PBEsol predicts that Hf1 N5 Nb2 Ta2 in I4mm has an average volume per atom of 10.7 Å3/atom.